{"formula": "wet-etch step in which aqueous F⁻ breaks the Si-O bond of the SiO2 cluster model Si(OSiH3)(OH)2-OSiH3", "case": "with 4 extra explicit water molecules and 1 M etchant, via an associative route", "xc": "PBE0-D3(BJ)/SMD//B3LYP-D4", "remark": "this method missed its lab check", "free energy of activation ΔG_act (25 °C, max. rise from reactants or any prior minimum) [kJ/mol]": 60.7, "log10(k_Eyring/s⁻¹) per bond at 25 °C with 1 mol/L etchant": 2.2}
{"formula": "ZrN", "sg": "Fm-3m", "case": "relaxed [100] tensile loading at a fixed hydrostatic pressure of 4 GPa, with the pressurized crystal as the stress and strain reference", "xc": "r2SCAN", "remark": "past the first instability in r2SCAN", "lateral strain ε_lat normal to the plane containing the load axis and [010] at 10% longitudinal tensile strain [%]": -1.4, "lateral strain ε_lat normal to the plane containing the load axis and [010] at 12.5% longitudinal tensile strain [%]": -1.7, "lateral strain ε_lat normal to the plane containing the load axis and [010] at 15% longitudinal tensile strain [%]": -2.1, "lateral strain ε_lat normal to the plane containing the load axis and [010] at 17.5% longitudinal tensile strain [%]": -2.4}
{"formula": "N2O adsorbed on Ge(100)-(2×1), with one OH and one H on each dimer, and every OH on the same side of the row", "case": "coverage 0.78 per nm², intact", "xc": "ωB97M-V//r2SCAN+rVV10", "remark": "not checked against measurements; at best metastable, as a reacted form is lower in r2SCAN+rVV10", "adsorption energy (negative if bound) [eV]": -0.28}
{"formula": "monoclinic ZrO2", "case": "Ga_Zr–Si_Zr complex, charge -1, atom: Si with 4 O at 1.65 to 1.68 Å, part of the defect", "xc": "r2SCAN ΔSCF", "remark": "such values missed their lab check; the frozen core may make Si's shifts 10 to 20% too large", "Si 2p BE shift referenced to the silicon-on-zirconium defect with charge 0 [eV]": -0.57, "initial-state Si 2p binding-energy shift with respect to the Si_Zr defect with charge 0 [eV]": -0.63, "final-state component of the Si 2p CLS (vs. Si_Zr with q = 0) [eV]": 0.06}
{"formula": "perovskite-type BaZrO3 in which indium replaces 1 of the zirconium atoms and fluorine replaces 1 of the oxygen atoms in 8 formula units", "case": "configuration: lowest-energy found, stress: none, space group: Pm, axes: pseudocubic (a ≤ b ≤ c)", "xc": "PBEsol on r2SCAN+rVV10 geometries", "remark": "this method missed its lab check; its symmetry isn't settled", "ε∞,aa": 4.79, "ion-clamped dielectric constant along b": 4.82, "cc component of the high-frequency dielectric tensor ε∞": 4.72}
{"formula": "interstitial O near the interface of Hf0.5Zr0.5O2/SiO2 on Si(001)", "case": "3.2 Å into the amorphous Hf0.5Zr0.5O2 from interface 3, the second interface of SiO2 with Hf0.5Zr0.5O2, bonded to 1 Hf + 2 Zr at charge -2, Fermi level at the VBM of Si, against O2 molecules", "xc": "r2SCAN", "remark": "one site in one model; not converged with the cell's size; not checked against measurements", "ΔHf (q = -2) [eV]": -3.48}
{"formula": "Si0.5Ge0.5(100)-(2×1) slab whose dimer atoms each carry one H", "case": "C atom (in C2H2; bonded to H and C, and to Si of the surface) of reacted C2H2 (inserted into a surface Ge-Si bond), at a coverage of 0.82/nm²", "xc": "r2SCAN ΔSCF on r2SCAN+rVV10 geometries", "remark": "not checked against measurements; one random arrangement of the alloy; other products may be lower", "ΔEIS(C 1s) relative to C bonded to H and C in gaseous C2H2 [eV]": 0.34}
{"formula": "amorphous In-Ga-Zn oxide (In:Ga:Zn = 4:1:1)", "case": "Zn atom (bonded to 4 O at 1.88 to 2.04 Å), defect-free, quenched sample 7", "xc": "HSE06 on r2SCAN geometries", "remark": "such values missed their lab check; a learned potential made the glass", "⁶⁷Zn quadrupole coupling constant (C_Q) [MHz]": 26.8}
{"formula": "gas-phase abstraction Cu(N,N'-diisopropylacetamidinate) + H → Cu(CH3CH(CH3)NC(CH2)NCH(CH3)CH3) + H2", "case": "iPr-amd: N,N'-diisopropylacetamidinate", "xc": "ωB97X-D3(BJ)", "ΔS_rxn at 298 K and 1 bar [J/(mol K)]": 16.5}
{"formula": "2H-MoS2", "sg": "P63/mmc", "case": "vacancy of Mo next to interstitial H, 2H polytype, at the measured lattice, charge -3, Cs symmetry, local vibrational mode: the 2nd highest of 3, a bend or wag of H across its bond to S", "xc": "PBEsol", "remark": "the structure may be metastable in r2SCAN", "ν_harm [1/cm]": 644}
{"formula": "clean 2×1-reconstructed Si(001) surface", "case": "band of the symmetric Ge-H stretch of GeH3 bonded to Ge (one mode per cell) at the reacting site after the step GeH4(g) → GeH3* + H* (at neighbouring atoms of two dimers in one row (bare Si and bare Ge)), 2.4 nm² per periodic cell", "xc": "r2SCAN+rVV10", "remark": "not checked against measurements; the product may have lower forms", "IR intensity per cell with the field normal to the surface [km/mol]": 26}
{"formula": "aqueous conversion of [Ga(C3H4N2)2(OH)(H2O)3]²⁺ (octahedral, singlet, ligand bound by 2 ring N, protonated at ring N ×2) to [Ga(C3H4N2)2(OH)(H2O)]²⁺ (tetrahedral, singlet, ligand bound by 2 ring N, protonated at ring N ×2)", "case": "balanced by liquid water; ligand, in any protonation state: imidazole", "xc": "PBE0-D3(BJ)/SMD//B3LYP-D4 with no outer waters", "remark": "not checked against measurements", "standard Gibbs energy change (ΔG°, 25 °C) [kJ/mol]": 1.7}
{"formula": "F on O's site in amorphous InGaZnO4", "case": "charge +1, as a fluoride ion, with F bonded to Ga at 1.90 Å, Ga at 1.96 Å", "xc": "r2SCAN", "remark": "a learned potential made the glass", "highest defect-mode frequency in the harmonic, fixed-host approximation [1/cm]": 447, "Bader charge on that F atom [e]": -0.79}
{"formula": "antipolar Pbca phase of HfO2 with 12.5% of the cations replaced by Y, another 6.25% by Ti and 3.12% of the O atoms removed for charge compensation", "case": "zero pressure, one Hf26Y4Ti2O62 SQS", "xc": "PBEsol", "remark": "not checked against measurements", "pseudocubic lattice parameter, shortest axis [angstrom]": 5.028, "bpc (apc ≤ bpc ≤ cpc) [angstrom]": 5.093, "longest edge of the pseudocubic cell [angstrom]": 5.227}
{"formula": "HfO2/SiO2 (IL)/Si(110)", "case": "Hf atom (bonded to 6 O at 1.96 to 2.15 Å; 5.2 Å from the defect's centre; 1.3 Å into the amorphous HfO2 from the SiO2/HfO2 interface nearest the channel's lower face) at interstitial H (charge +1; 0.2 Å into the amorphous SiO2 from the SiO2/HfO2 interface nearest the channel's lower face) in a stack", "xc": "r2SCAN ΔSCF on HSE06 geometries", "remark": "atoms' shifts narrowly missed their lab check; one small model of the interface; without the defect, a final state kept from drawing electrons into an empty level; a final state kept from drawing electrons into an empty level; the frozen core made Hf's shifts 21% too large in test molecules", "Hf 4f CLS vs. the same atom with the defect absent [eV]": 0.01}
{"formula": "hydroxylated α-Al2O3(0001), with 15.3 bridging OH per nm²", "case": "band of the symmetric C-H stretch of CH3 bonded to O (2 modes per cell) at the reacting site after the step O-H* + SiPh(OMe)3 → O-SiPh(OMe)2* + MeOH, 1.4 nm² cell", "xc": "PBEsol", "remark": "the product may have lower forms", "mean length of the bonds involved in the stretch [angstrom]": 1.105}